Calculated properties

Formula  Case  Method  Remark  Result
porous organosilicate glass (SiCOH) with two methyl groups to three Si (modelled as Si27C18O45H54)  reaction Si-O + H2S → Si-SH + H-O of one molecule with one Si-O bond, at one 1.63 Å bond picked for a low product, with the attacked Si bonded to 3 O and 1 C, and the leaving O to 2 Si at an angle of 151° to the bond  transition-state theory on r2SCAN+rVV10  not checked against measurements; the glass is a bond-switching model; rough, as the saddle's unstable mode wasn't resolved; no tunnelling or back reaction  decadic logarithm of the kinetic prefactor in s⁻¹ with the zero-point vibrational term at 900 °C 10.6
amorphous SiOₓ with x = 1.75 (modelled as Si40O70)  reaction Si-O + H2 → Si-H + H-O of one molecule with one Si-O bond, at one 1.62 Å bond picked as typical, with the attacked Si bonded to 4 O, and the leaving O to 2 Si at an angle of 125° to the bond  transition-state theory on r2SCAN+rVV10  not checked against measurements; the glass is a bond-switching model; no tunnelling or back reaction  decadic logarithm of the kinetic prefactor in s⁻¹ with the zero-point vibrational term at 25 °C 12.8; log10 of the first-order rate constant in s⁻¹ at 400 °C for a molecule adjacent to the bond -4.2; reaction rate per bond at 400 °C in equilibrium with a gas reservoir at 1 bar (log10 of the value in s⁻¹) -13.8; decadic logarithm of the kinetic prefactor in s⁻¹ with the zero-point vibrational term at 400 °C 12.5; log10 of the first-order rate constant in s⁻¹ at 900 °C for a molecule adjacent to the bond 2.7; reaction rate per bond at 900 °C in equilibrium with a gas reservoir at 1 bar (log10 of the value in s⁻¹) -5.1
hydrogenated amorphous silicon carbide (SiC:H) with 42% H (modelled as Si40C44H60)  reaction Si-Si + CH3OH → Si-OCH3 + H-Si of one molecule with one Si-Si bond, at one 2.38 Å bond picked as typical, with the attacked Si bonded to 3 C and 1 Si, and the leaving Si to 3 C and 1 Si at angles of 97°, 109° and 115° to the bond  transition-state theory on r2SCAN+rVV10  not checked against measurements; the glass is a bond-switching model; other bonds change too; no tunnelling or back reaction  decadic logarithm of the kinetic prefactor in s⁻¹ with the zero-point vibrational term at 25 °C 12.7; log10 of the first-order rate constant in s⁻¹ at 400 °C for a molecule adjacent to the bond -12.4; reaction rate per bond at 400 °C in equilibrium with a gas reservoir at 1 bar (log10 of the value in s⁻¹) -14.9; decadic logarithm of the kinetic prefactor in s⁻¹ with the zero-point vibrational term at 400 °C 11.6; log10 of the first-order rate constant in s⁻¹ at 900 °C for a molecule adjacent to the bond -2.5; reaction rate per bond at 900 °C in equilibrium with a gas reservoir at 1 bar (log10 of the value in s⁻¹) -6.7
OSG (SiCOH) with one methyl group per three Si atoms (modeled as Si30C10O55H30)  reaction Si-CH3 + CH3OH → Si-OCH3 + CH4 of one molecule with one Si-CH3 bond, typical bond of 1.83 Å, Si under attack with bonds to O at 1.61, 1.63, 1.65 Å and to C at 1.83 Å, leaving C bonded to 3 H and 1 Si, making 110°, 111° and 112° with the bond  transition-state theory on r2SCAN+rVV10  not checked against measurements; the glass is a bond-switching model; no tunnelling or back reaction  decadic logarithm of the kinetic prefactor in s⁻¹ with the zero-point vibrational term at 900 °C 11.0
amorphous Zn2SiO4  reaction Zn-O + NH3 → Zn-NH2 + H-O of one molecule with one Zn-O bond, at one 2.07 Å bond picked as typical, with the attacked Zn bonded to 4 O, and the leaving O to 1 Si and 3 Zn at angles of 98°, 113° and 121° to the bond  transition-state theory on r2SCAN+rVV10  not checked against measurements; a learned potential made the glass; other bonds change too; includes the molecule's move from another atom, where it may react more easily; rough, as the saddle's unstable mode wasn't resolved; no tunnelling or back reaction  decadic logarithm of the kinetic prefactor in s⁻¹ with the zero-point vibrational term at 25 °C 14.7; decadic logarithm of the kinetic prefactor in s⁻¹ with the zero-point vibrational term at 400 °C 13.7
amorphous SiOCN with 11% H (modelled as Si40O40N18C10H14)  reaction Si-O + HBr → Si-Br + H-O of one molecule with one Si-O bond, at one 1.63 Å bond picked for a low transition state, with the attacked Si bonded to 4 O, and the leaving O to 2 Si at an angle of 156° to the bond  transition-state theory on r2SCAN+rVV10  not checked against measurements; the glass is a bond-switching model; no tunnelling or back reaction  decadic logarithm of the kinetic prefactor in s⁻¹ with the zero-point vibrational term at 900 °C 11.2
silicon oxycarbide (amorphous, 9 at% C, 0 at% H, model formula Si42C10O64)  reaction Si-C + HCl → Si-Cl + H-C of one molecule with one Si-C bond, at one 1.97 Å Si–C bond selected for a low transition-state energy, attacked Si coordinated by 2 O and 2 C, leaving C by 4 Si at 84°, 104° and 129° to that bond  transition-state theory on r2SCAN+rVV10  not checked against measurements; the glass is a bond-switching model; no tunnelling or back reaction  decadic logarithm of the kinetic prefactor in s⁻¹ with the zero-point vibrational term at 900 °C 12.2
glassy SrTiO3  reaction Ti-O + H2 → Ti-H + H-O of one molecule with one Ti-O bond, one typical site, d(Ti–O) = 1.99 Å, ∠Ti–O–X = 86°, 97° and 101° to this bond, attacked Ti coordination 5 O, leaving O coordination 2 Ti + 2 Sr  transition-state theory on r2SCAN+rVV10  not checked against measurements; a learned potential made the glass; other bonds change too; reducing the cations instead may be far more favourable; includes the molecule's move from another atom, where it may react more easily; rough, as the saddle's unstable mode wasn't resolved; no tunnelling or back reaction  decadic logarithm of the kinetic prefactor in s⁻¹ with the zero-point vibrational term at 25 °C 13.3; decadic logarithm of the kinetic prefactor in s⁻¹ with the zero-point vibrational term at 400 °C 13.0; decadic logarithm of the kinetic prefactor in s⁻¹ with the zero-point vibrational term at 900 °C 12.8
fluorosilicate glass (SiOF) with 7% F (modelled as Si36F8O68)  reaction Si-F + H2S → Si-SH + HF of one molecule with one Si-F bond, at one 1.58 Å bond picked as typical, with the attacked Si bonded to F at 1.58, O at 1.60, O at 1.62 and O at 1.62 Å, and the leaving F to 1 Si  transition-state theory on r2SCAN+rVV10  not checked against measurements; the glass is a bond-switching model; no tunnelling or back reaction  decadic logarithm of the kinetic prefactor in s⁻¹ with the zero-point vibrational term at 900 °C 11.4
a-SiBCN containing 8 at.% H (Si28B24N54C8H10 cell)  reaction Si-N + CH3OH → Si-OCH3 + H-N of one molecule with one Si-N bond, one 1.84 Å bond screened for low saddle-point and product energies, nearest neighbours 4 N for the attacked Si and 3 Si for the leaving N, whose remaining bonds lie 108° and 129° from this one  transition-state theory on r2SCAN+rVV10  not checked against measurements; the glass is a bond-switching model; no tunnelling or back reaction  decadic logarithm of the kinetic prefactor in s⁻¹ with the zero-point vibrational term at 25 °C 13.2; decadic logarithm of the kinetic prefactor in s⁻¹ with the zero-point vibrational term at 400 °C 12.8; decadic logarithm of the kinetic prefactor in s⁻¹ with the zero-point vibrational term at 900 °C 12.6
glassy As2Se3  reaction Se-Se + H2O → Se-OH + H-Se of one molecule with one Se-Se bond, at one typical 2.31 Å bond, attacked Se bonded to 1 Se and 1 As, leaving Se bonded to 1 Se and 1 As at 103° to the bond  transition-state theory on r2SCAN+rVV10  not checked against measurements; a learned potential made the glass; other bonds change too; no tunnelling or back reaction  decadic logarithm of the kinetic prefactor in s⁻¹ with the zero-point vibrational term at 900 °C 13.2